Simulation summary

PBEsol gives monoclinic Ti₂ScYO₇ (C2, #5) (-2% uniaxial strain along [100]) a strain energy of 2.482 meV atom⁻¹ and a longitudinal stress in uniaxial tension (+) or compression (−) of -2.845 GPa.